Task: estimate the r²SCAN+rVV10 result for the etch step (*C)3Si• + BCl3(g) → (*C)3SiCl + BCl2(g) (the dangling bond taking Cl from BCl3) on (0001)-oriented 4H-SiC in which every outermost silicon atom carries one hydrogen atom (0.98 nm² supercell) (remark: on the hexagonally stacked one of this polytype's two terraces).
Answer: ZPE(TS) − ZPE(adsorbed reactant) -0.03 eV, zero-point energy correction to the TS energy with respect to the isolated reactants -0.02 eV, ΔZPE_ads (before reaction) 0 eV and ZPVE term in ΔEr (sep. reactants → sep. products) -0.03 eV

Task: estimate the r²SCAN+rVV10 result for the reaction O-H* + TiCp(NMe2)3 → O-Ti(C5H5)(NMe2)2* + HNMe2 (first ligand exchange) on α-cristobalite SiO2(101) with 4.9 single silanols per nm² (1.63 nm² cell) (remark: the saddle covers only a later part of the step).
Answer: zero-point correction to the activation barrier (from the start of the path) 0.00 eV and ZPE correction to the TS energy (relative to separated reactants) 0.07 eV

Task: estimate the r²SCAN+rVV10 result for the reaction P(SiH3)3(g) + Cl* → P(SiH3)2* + SiH3Cl(g) (exchange with a surface group; the two bonds swap partners) at a surface Ge atom on Ge(111):Cl (surface cell area 1.25 nm²) (remark: the saddle covers only part of the step).
Answer: zero-point correction to Ea from the adsorbed state 0.08 eV and ZPE correction to the transition state energy, referenced to the separated reactants 0.08 eV

Task: estimate the r²SCAN+rVV10 result for the reaction SiHCl2* → SiHCl* + Cl* (decomposition of an adsorbed fragment; the group's Cl moves to a surface Si atom that is bonded to its site, and its Si atom bonds to a surface Si atom that is bonded to its site) at neighbouring atoms of two dimers in one row (Si-SiHCl2 and Si-H) on otherwise uncovered silicon (001) surface with 2×1 periodicity (surface cell area 2.36 nm²) (remark: the reference surface isn't in its lowest form; the reference surface relaxed to a lower form).
Answer: ZPE correction to Ea -0.03 eV and zero-point vibrational energy (ZPVE) correction to the reaction energy 0.00 eV

Task: estimate the r²SCAN+rVV10 result for the reaction GaCl3(g) + NH2* → NH(GaCl2)* + HCl(g) (exchange with a surface group; the two bonds swap partners) at a surface Al atom on otherwise bare AlN(101̄0) (neighbouring N site occupied by H, cell area 1.23 nm²) (remark: the reference surface relaxed to a lower form; the saddle covers only part of the step; the surface rearranged as it relaxed).
Answer: zero-point correction to Ea from the adsorbed state -0.19 eV and ZPE correction to the transition state energy, referenced to the separated reactants -0.15 eV

Task: estimate the r²SCAN+rVV10 result for the reaction Br* + H* → HBr(g) (recombinative desorption) at facing atoms of two dimer rows (Ge-Br and Sn-H) on otherwise clean Ge(001)-2×1 (2.56 nm² cell).
Answer: ZPE correction to Ea -0.05 eV and change in the reaction energy on including ZPE, with the products fully separated -0.04 eV

Q: What does r²SCAN+rVV10 give for the reaction N-H* + Ni(iPr-amd)2 → N-Ni(iPr-amd)* + HiPr-amd (first ligand exchange; iPr-amd = N,N'-diisopropylacetamidinato) on β-phase Si₃N₄(0001) with surface group densities of 6.0 nm⁻² (NH₂) and 6.0 nm⁻² (NH) (surface cell area 1.50 nm²)?
A: The zero-point correction to Ea from the adsorbed state is -0.16 eV, the ZPE correction to the transition state energy, referenced to the separated reactants is -0.12 eV, the ΔE_ZPE of adsorption, prior to reaction is 0.04 eV and the change in the reaction energy on including ZPE, for separated reactants going to separated products is 0.01 eV.

Q: What does r²SCAN+rVV10 give for the reaction O-H* + O-Ta(NMe2)4* → (O)2Ta(NMe2)3* + HNMe2 (later ligand exchange; following O-H* + Ta(NMe2)5 → O-Ta(NMe2)4* + HNMe2; the grafted Ta is bonded to two O and one OH of the surface) on (001) surface of monoclinic HfO₂, hydroxylated with 7.6 bridging OH per nm² (1.06 nm² surface cell)?
A: The zero-point vibrational energy correction to the activation barrier is -0.13 eV.

Task: estimate the r²SCAN+rVV10 result for the reaction Te(C2H5)2(g) → TeC2H5* + C2H5* (dissociative adsorption; TeC2H5 goes to the Ga atom and C2H5 to the P atom) at two bonded surface atoms (bare Ga and bare P) on clean GaP(110) slab (1.25 nm² surface cell).
Answer: ΔE_ZPE for the forward barrier from the adsorbed state -0.07 eV, ZPE correction to the TS energy (relative to separated reactants) -0.05 eV, ΔE_ZPE for reactant adsorption before reaction 0.02 eV and ZPE correction to the reaction energy, separated reactants to product 0.02 eV

Task: estimate the r²SCAN+rVV10 result for the reaction C(CH3)3* → H* + CH2C(CH3)2(g) (β-hydride elimination; the group's β H atom goes to a surface As atom that is two bonds from its site) at the two atoms of one dimer (As-C(CH3)3 and bare As) on otherwise clean GaAs(001)-c(4×4)β (middle dimer of the dimer group, 1.28 nm² slab cell) (remark: the saddle covers only part of the step).
Answer: ZPE correction to Ea -0.23 eV

Q: What does r²SCAN+rVV10 give for the reaction O-SiHCl2* + H2O → O-SiHCl(OH)* + HCl (co-reactant's ligand exchange; following O-H* + SiHCl3 → O-SiHCl2* + HCl; the grafted Si is bonded to one O of the surface) on α-Al₂O₃(0001) hydroxylated to 15.3 bridging OH/nm² (1.37 nm² surface cell)?
A: The ΔE_ZPE for the forward barrier from the adsorbed state is 0.00 eV, the ZPE correction to the TS energy (relative to separated reactants) is 0.09 eV, the ΔE_ZPE for reactant adsorption before reaction is 0.09 eV and the reaction zero-point energy change ΔZPE (infinitely separated reactants to infinitely separated products) is -0.02 eV.

Q: What does r²SCAN+rVV10 give for the reaction O-H* + O-Ti(OMe)3* → (O)2Ti(OMe)2* + MeOH (later ligand exchange; following O-H* + Ti(OMe)4 → O-Ti(OMe)3* + MeOH; the grafted Ti is bonded to one O and one OH of the surface) on anatase TiO₂(001) surface hydroxylated with 4.7 singly coordinated (terminal) OH per nm² (surface cell area 1.28 nm²)?
A: The ZPE correction to Ea is -0.05 eV.

Task: estimate the r²SCAN+rVV10 result for the reaction Si2H5* → SiH2* + SiH3* (decomposition of an adsorbed fragment; the group's SiH3 moves to a surface Si atom that is two bonds from its site, and its Si atom bonds to a surface Ge atom that is two bonds from its site) at the two atoms of one dimer (Si-Si2H5 and Si-H) on otherwise clean pseudomorphic Si₀.₅Ge₀.₅(001)-2×1 on Si (−2.0% in-plane strain) (surface cell area 2.36 nm²) (remark: one random arrangement of the alloy; the reference surface isn't in its lowest form).
Answer: ΔE_ZPE for the forward barrier, measured from the beginning of the path -0.08 eV

Task: estimate the r²SCAN+rVV10 result for the reaction O-Ga(NMe2)2* + H2O → O-Ga(NMe2)(OH)* + HNMe2 (co-reactant's ligand exchange; following O-H* + Ga(NMe2)3 → O-Ga(NMe2)2* + HNMe2; the grafted Ga is bonded to one O and one OH of the surface) on hydroxylated β-Ga₂O₃ substrate, (010) face, OH site density 5.8 nm^-2 (terminal) and 5.8 nm^-2 (bridging) (surface cell area 1.37 nm²) (remark: the saddle covers only a later part of the step).
Answer: zero-point correction to Ea from the adsorbed state -0.07 eV and ZPE correction to the transition state energy, referenced to the separated reactants 0.06 eV

Q: What does r²SCAN+rVV10 give for the etch step *OH + *OH → *O + H2O(g) (H2O forming from OH and a neighbouring OH; once the site has reacted with 2 HCl) on bare hex-La₂O₃(0001) (1.20 nm² supercell) (remark: other bonds change too; the initial surface may have a lower form)?
A: The zero-point contribution to the activation barrier is -0.06 eV and the zero-point energy change of reaction, to the separated products is -0.06 eV.

Task: estimate the r²SCAN+rVV10 result for the etch step *OH + *OH → *O + H2O(g) (H2O forming from OH and a neighbouring OH; once the site has reacted with 2 HCl) on bare m-ZrO₂(1̄11) surface (surface unit cell of 1.33 nm²) (remark: the initial surface may have a lower form).
Answer: ZPVE correction to the reaction barrier -0.12 eV and ZPE correction to the reaction energy with products fully separated -0.10 eV